First-principles data

Task: estimate the r2SCAN+rVV10 result for single Pb adatom on a free-standing pristine 1T-PtSe<sub>2</sub> monolayer (at the top of the penetration barrier).
Answer: distance from the sheet's mid-plane 0.04 Å, Bader charge of Pb 0.89 e, Hirshfeld moment of Pb 0.00 μB, net spin moment 0 μB, shortest Pb-Pt distance 2.60 Å and shortest Pb-Se distance 2.70 Å